First-principles data

r2SCAN+U predicts that Ca3Cr2(SeO3)6 [R-3c] has a V/N of 14.0 Å³/atom.
HSE06 predicts that La2CrPdAs2O2 [P-4m2] has a calculated energy band gap of 0.00 eV.
r2SCAN gives CsZn2(BO3)F2 [R32] a zz component of the Cs electric-field-gradient tensor in its principal axis system of 12.9 ×10²¹ V/m², an asymmetry parameter η of the Cs EFG tensor of 0.00, a size of the Cs NMR quadrupolar coupling CQ of 1.07 MHz, a highest zero-field quadrupole resonance frequency of the Cs nuclei of 0.229 MHz, a zz component of the Zn electric-field-gradient tensor in its principal axis system of -2.33 ×10²¹ V/m² and an asymmetry parameter η of the Zn EFG tensor of 0.00.
r2SCAN predicts that AgCoSe4 [P2/m] has a magnetic moment of 0.00 Bohr magnetons per atom.
r2SCAN+rVV10 predicts that Ba(OH)I·4H2O [P-1] has a calculated lowest direct bandgap of 4.10 eV and a calculated Eg^SOC of 3.94 eV.
r2SCAN gives SrPt [Cmcm] (remark: metallic, and in good metals electrons carry most of the heat) a Pugh's ratio B/G of 2.13, a longitudinal elastic wave velocity (vl) of 3.16 km/s, a shear wave velocity of 1.70 km/s, a mean sound velocity vm of 1.89 km/s, a characteristic Debye temperature Θ of 189 K and a minimum lattice thermal conductivity κ_min of 0.41 W/m-K.
r2SCAN+rVV10 predicts that Li2PuSn3Se6 [C2/m] has an electron effective mass for density of states calculations of 5.3 m_e, an effective density of states at the conduction band edge at room temperature of 3e+20 cm^-3, an energy separation to the next conduction band of the same spin of 0.14 eV, an effective mass (holes) of 1.1 m_e, a hole DOS mass mdh of 1.8 m_e and a Nv at room temperature of 5.9e+19 cm^-3.
r2SCAN gives Sr2NbO3N [Cmcm] a K0 of 133 GPa.
r2SCAN predicts that VFe5Ni6 [C2/m] has a V/N of 11.3 Å³/atom.
r2SCAN gives Y2CrAuC [P4/mmm] a Bader volume averaged over Y sites of 15.2 Å³, a Bader volume averaged over Cr sites of 16.2 Å³, a Bader volume averaged over Au sites of 34.1 Å³ and a Bader volume averaged over C sites of 15.7 Å³.
r2SCAN predicts that Rb2LiAsO4 [Cmc21] has a size of the As NMR quadrupolar coupling CQ of 12.3 MHz and a highest zero-field quadrupole resonance frequency of the As nuclei of 6.49 MHz.
r2SCAN gives Ni3Pt [Pmmm] a heat of formation of -0.06 eV/atom.
r2SCAN+U predicts that Ba7Fe(BO3)6 [R-3] has an elastic stiffness C11 of 93.8 GPa, an elastic stiffness C12 of 38.6 GPa, an elastic stiffness C13 of 54.3 GPa, an elastic stiffness C33 of 131 GPa, an elastic stiffness C44 of 24.0 GPa and an elastic stiffness C14 of -3.5 GPa.
r2SCAN predicts that Sr2MgRh2 [Immm] has a calculated energy band gap of 0.00 eV.
r2SCAN+rVV10 predicts that C8H14O6 [P21] has a V/N of 8.4 Å³/atom.
r2SCAN+U+rVV10 predicts that TlCoFe2Cl8 [P-1] has a V/N of 25.6 Å³/atom.
r2SCAN predicts that FrAgTl [P21/m] has a nearest-neighbour Ag–Ag distance of 2.90 angstrom, a distance between the nearest silver and thallium atoms of 2.92 angstrom and a distance between the nearest francium and silver atoms of 3.59 angstrom.
r2SCAN predicts that La2AgSi2 [C2/m] has a rigidity modulus of 39.4 GPa, a modulus of elasticity in tension of 99.7 GPa, a Poisson's ratio (μ) of 0.26, a density of 5.96 g cm⁻³, a bulk modulus of 68.9 GPa and a universal anisotropy factor AU of 0.34.
r2SCAN gives Cu2RhSe4 [P2/m] (remark: metallic, and in good metals electrons carry most of the heat) a Pugh's ratio B/G of 2.95, a longitudinal elastic wave velocity (vl) of 4.07 km/s, a shear wave velocity of 1.96 km/s, a mean sound velocity vm of 2.21 km/s, a characteristic Debye temperature Θ of 246 K and a minimum lattice thermal conductivity κ_min of 0.62 W/m-K.
r2SCAN+rVV10 gives La4AsTeSe2 [P2/m] a D(EF) of 0.46 per eV per atom.
r2SCAN predicts that TiCo6As4 [P-6m2] has a magnetic moment of 0.44 Bohr magnetons per atom.
r2SCAN + SOC predicts that Sr2ZrTiO6 [P4mm] has a hole-band spin splitting of 0.00 meV and a spin-splitting energy ΔE (CB) of 0.00 meV.
r2SCAN+rVV10 gives YB [R-3m] a K0 of 84 GPa.
r2SCAN+rVV10 gives Cs3Cu2Br5 [Pnma] an energy above hull (E_hull) of 0.0 meV per atom, a cohesive energy of 3.19 eV/atom and a density of 4.44 g cm⁻³.
r2SCAN shifted to the HSE06 gap predicts that TlBa2NbO6 [I4/m] has a refractive index in the long-wavelength limit of 2.16, an ion-clamped dielectric constant of 4.68, a n(589 nm) of 2.23, a long-wavelength birefringence of 0.009, a birefringence Δn at 589 nm of 0.009 and a Vd of 24.
r2SCAN predicts that Sc3Ga3Si [Imm2] has a PDOS(EF) of scandium 3d orbitals per eV per atom of Sc of 0.92, a PDOS(EF) of gallium 4s orbitals per eV per atom of Ga of 0.019, a PDOS(EF) of gallium 4p orbitals per eV per atom of Ga of 0.22 and a PDOS(EF) of silicon 3p orbitals per eV per atom of Si of 0.13.
r2SCAN+U gives CaV2O4 [P1] an electron effective mass for density of states calculations of 14 m_e, an effective density of states at the conduction band edge at room temperature of 1.3e+21 cm^-3, an energy separation to the next conduction band of the same spin of 0.01 eV, an effective mass (holes) of 8.3 m_e, a hole DOS mass mdh of 6.0 m_e and a Nv at room temperature of 3.7e+20 cm^-3.
r2SCAN+U predicts that La2Ni2O5 [P42/m] has an in-plane (ab) hole effective mass of 17 m_e.
r2SCAN predicts that ordered Sr1.5Ca0.5Au [C2/m] has a nearest-neighbour Au–Au distance of 3.00 angstrom, a distance between the nearest calcium and gold atoms of 3.07 angstrom and a distance between the nearest strontium and gold atoms of 3.16 angstrom.
r2SCAN gives BaCa2Ga [P4/mmm] a D(EF) of 0.67 per eV per atom.
r2SCAN+U+rVV10 predicts that Cs3MnBr5 [I4/mcm] has a Bader volume averaged over Cs sites of 38.6 Å³, a Bader volume averaged over Mn sites of 14.8 Å³ and a Bader volume averaged over Br sites of 43.0 Å³.
r2SCAN+rVV10 gives Cs2TlSbBr6 [P21/c] a calculated lowest direct energy gap with spin–orbit effects of 1.17 eV.